Calculated properties

r2SCAN ΔSCF on r2SCAN+rVV10 geometries gives a surface O atom (bonded to 2 Si; 2.7 Å below the surface's top heavy atom; one of 4 alike) of α-cristobalite SiO$_2$(101) surface with 2.4 OSi(CH3)3 and 2.4 OH groups per nm² (remark: its lab check passed, but had no case like this; one of several forms of this termination) a core-level O 1s binding energy (from the vacuum level, calibrated to one measured line) of 536.72 eV, a core-level O 1s binding-energy shift (relative to the substrate's own line) of -0.55 eV, an initial-state part of the O 1s shift (relative to the substrate's own line) of -0.41 eV and a final-state (screening) part of the O 1s shift (relative to the substrate's own line) of -0.14 eV.